DFT results

At the r2SCAN+D3(BJ) level, C2H6Cl5TaS (space group Cmc21) shows a formation energy of -0.8 eV/atom.

According to rev-vdW-DF2, ordered W0.5Mo0.5Te2 (space group Amm2) has a lowest optical phonon at the zone centre (negative if imaginary) of 77.31 cm⁻¹.

According to BEEF-vdW, Sc3In3TiSe8 (space group R-3m) has a bulk modulus of 33 GPa.

At the GGA-PBEsol level, Mo3RuIrPt (space group Amm2) shows a volume of 15 Å³/atom.